DFT results

Crystal	Symmetry	System	Theory	Remark	Seebeck coefficient at 900 K (doping 1e+18 per cm³) [μV/K]	Seebeck coefficient at 900 K (doping 1e+19 per cm³) [μV/K]	Seebeck coefficient at 900 K (doping 1e+20 per cm³) [μV/K]	Seebeck coefficient at 900 K (doping 1e+21 per cm³) [μV/K]
Li2La2Si3	Cmcm	holes	r²SCAN with spin–orbit coupling	The undoped crystal's own electrons and holes change the coefficient by 10 μV/K or more up to 10²⁰ per cm³ at 300 K, up to 10²¹ at 600 K and up to 10²¹ at 900 K, and the second set's often at heavier doping and lower temperature too. Those values, of which some even have their sign reversed, hang on the overlap, and on giving electrons and holes the same relaxation time. r2SCAN can close a real gap. HSE06 gives these bands no gap	-12	-12	-8	22
N3 V1 Zn2	#36	conduction electrons	HSE06 with spin–orbit coupling	-	-620	-422	-233	-93
nitratine (NaNO3)	R-3c	holes	HSE06 with spin–orbit coupling	The holes are so heavy that they may hop rather than move in bands, which the calculation assumes	918	720	521	321
Ba1 Nb1 O3	#194	conduction electrons	HSE06 with spin–orbit coupling	-	-114	-480	-314	-140